Calculated properties

When an ordered monolayer of the phosphonic acid C6H7O3P (R-PO(OH)2 → RPO3H* + ½ H2, R = phenyl) on bare Re(0001) substrate (molecules packed at 4.36 per nm², 2 to a cell) is calculated with BEEF-vdW on rev-vdW-DF2 geometries (remark: not checked against measurements), the reaction energy per molecule relative to the uncoated surface and gas-phase molecules (negative = favorable) is -1.97 eV and the work function of the surface without the monolayer is 5.23 eV.

We ran optB88-vdW on rev-vdW-DF2 geometries on an ordered monolayer of the thiol C11H22S (R-SH → RS* + ½ H2, R = undec-10-enyl) on bare Cu(100) substrate (molecules packed at 5.26 per nm², 2 to a cell) (remark: not checked against measurements; without the metal adatoms that real thiolates bind) and found that its reaction energy per molecule relative to the uncoated surface and gas-phase molecules (negative = favorable) is -2.56 eV.

We ran BEEF-vdW on rev-vdW-DF2 geometries on an ordered monolayer of the thiol C11H25NS (R-SH → RS* + ½ H2, R = 11-aminoundecyl) on bare Ni(111) (5.5 molecules per nm², 2 per cell) (remark: not checked against measurements) and found that its reaction energy per molecule relative to the uncoated surface and gas-phase molecules (negative = favorable) is -1.93 eV and its work function of the surface without the monolayer is 5.28 eV.

When an ordered monolayer of the sulfonic acid C4H10O3S (R-SO3H → RSO3* + H*, R = butyl, H* on a surface anion) on clean rutile TiO$_2$ (110) surface (molecules packed at 3.49 per nm², 2 to a cell) is calculated with r2SCAN+rVV10 on rev-vdW-DF2 geometries (remark: not checked against measurements; sensitive to the slab's thickness), the reaction energy per molecule relative to the uncoated surface and gas-phase molecules (negative = favorable) is -2.37 eV.

We ran BEEF-vdW on rev-vdW-DF2 geometries on an ordered monolayer of the amine C8H19N (R-NH2 → RNH2*, R = octyl) on bare Nb(110) substrate (molecules packed at 5.21 per nm², 2 to a cell) (remark: not checked against measurements) and found that its reaction energy per molecule relative to the uncoated surface and gas-phase molecules (negative = favorable) is -1.02 eV and its work function of the surface without the monolayer is 4.68 eV.

We ran r2SCAN+rVV10 on rev-vdW-DF2 geometries on an ordered monolayer of the phosphonic acid C8H19O3P (R-PO(OH)2 → RPO3H* + H*, R = octyl, H* on a surface anion) on clean (110) facet of RuO$_2$ (molecules packed at 5.1 per nm², 2 to a cell) (remark: not checked against measurements; r2SCAN+rVV10's magnetism here may be an artefact; not every molecule is bonded to the surface; protons moved, so the layer isn't quite the equation's product; without spin, though the layer may be magnetic) and found that its reaction energy per molecule relative to the uncoated surface and gas-phase molecules (negative = favorable) is -3.22 eV.

When an ordered monolayer of the phosphonic acid C10H6F17O3P (R-PO(OH)2 → RPO3H* + H*, R = 1H,1H,2H,2H-perfluorodecyl, H* on a surface anion) on clean (100) facet of MgO (molecules packed at 3.79 per nm², 2 to a cell) is calculated with BEEF-vdW on rev-vdW-DF2 geometries (remark: not checked against measurements; protons moved, so the layer isn't quite the equation's product; the molecules pull a cation off the surface, and may etch it), the reaction energy per molecule relative to the uncoated surface and gas-phase molecules (negative = favorable) is -3.06 eV.

We ran BEEF-vdW on rev-vdW-DF2 geometries on an ordered monolayer of the sulfonic acid C4H10O3S (R-SO3H → RSO3* + ½ H2, R = butyl) on bare Rh(111) (4.02 molecules per nm², 1 per cell) (remark: not checked against measurements) and found that its reaction energy per molecule relative to the uncoated surface and gas-phase molecules (negative = favorable) is -0.95 eV and its work function of the surface without the monolayer is 5.35 eV.